Computed values

rev-vdW-DF2 run on atomic H on the Rh(100) surface, the most weakly bound atom of an adsorbed layer of 10.4 H atoms/nm² (6 per cell), with the others left on the surface, most stable site finished: height h of H above the top atoms of the bare surface = 1.16 angstrom, nearest H–Rh separation = 1.76 angstrom, distance between H and its nearest H neighbour in the adsorbed layer = 2.98 angstrom, Bader net atomic charge Q(H) = -0.12 e
rev-vdW-DF2 run on transition state of hydrogen in-diffusion at the (111) surface of palladium, 15.1 at./nm² of adsorbed H (9 per simulation cell), path linking the weakest-bound atom's most stable surface and subsurface (to 2.15 Å depth) sites, others as surface spectators finished: height h of H above the top atoms of the bare surface = -0.15 angstrom, nearest H–Pd separation = 1.69 angstrom, distance between H and its nearest H neighbour in the adsorbed layer = 2.99 angstrom, Bader net atomic charge Q(H) = -0.04 e
rev-vdW-DF2 run on H_Rh defect 0.2 Å beneath the Al/Rh-terminated (110) surface of RhAl, H sitting off-center within the vacancy, E_f of the vacancy included finished: height h of H above the top atoms of the bare surface = 0.97 angstrom, H offset from the lattice site = 2.17 angstrom, nearest H–Rh separation = 1.71 angstrom, nearest H–Al separation = 1.88 angstrom, Bader net atomic charge Q(H) = -0.43 e, maximum atomic displacement d_max in the host = 0.11 angstrom
rev-vdW-DF2 run on H_Ru defect 0.2 Å beneath the CsCl-type RuSi(110) surface with mixed Ru/Si termination, H sitting off-center within the vacancy, E_f of the vacancy included finished: height h of H above the top atoms of the bare surface = 0.95 angstrom, H offset from the lattice site = 2.22 angstrom, nearest H–Si separation = 1.71 angstrom, nearest H–Ru separation = 1.79 angstrom, Bader net atomic charge Q(H) = -0.43 e, maximum atomic displacement d_max in the host = 0.17 angstrom
rev-vdW-DF2 run on substitutional H at a lattice site 3.9 Å below the stepped Ru(10-15) surface, H sitting off-center within the vacancy, E_f of the vacancy included finished: height h of H above the top atoms of the bare surface = -4.77 angstrom, H offset from the lattice site = 1.38 angstrom, nearest H–Ru separation = 1.94 angstrom, Bader net atomic charge Q(H) = -0.13 e, maximum atomic displacement d_max in the host = 0.04 angstrom
rev-vdW-DF2 run on H in place of one Ti atom in the top plane of the Ti(0001) surface, H sits at the side of the vacancy, whose formation is included (remark: magnetic, but relaxed without spin; metastable, as the impurity lies lower away from the site) finished: height h of H above the top atoms of the bare surface = -1.06 angstrom, H offset from the lattice site = 2.02 angstrom, nearest H–Ti separation = 1.96 angstrom, Bader net atomic charge Q(H) = -0.70 e, maximum atomic displacement d_max in the host = 0.16 angstrom
rev-vdW-DF2 run on H substituting for one Si atom at a depth of 0.5 Å in Si/Ti-terminated C54-TiSi2(131), axes a < b < c, H sits at the side of the vacancy, whose formation is included finished: height h of H above the top atoms of the bare surface = 0.58 angstrom, H offset from the lattice site = 2.24 angstrom, nearest H–Si separation = 1.63 angstrom, nearest H–Ti separation = 1.94 angstrom, Bader net atomic charge Q(H) = -0.61 e, maximum atomic displacement d_max in the host = 0.17 angstrom
rev-vdW-DF2 run on hydrogen substituted for one silicon atom 1.4 Å beneath the silicon-terminated (011) surface of RhSi with the MnP-type structure, b < a < c, H relaxed to the side of the vacancy, includes forming the vacancy finished: height h of H above the top atoms of the bare surface = -0.10 angstrom, H offset from the lattice site = 1.63 angstrom, nearest H–Rh separation = 1.76 angstrom, Bader net atomic charge Q(H) = -0.15 e, maximum atomic displacement d_max in the host = 0.43 angstrom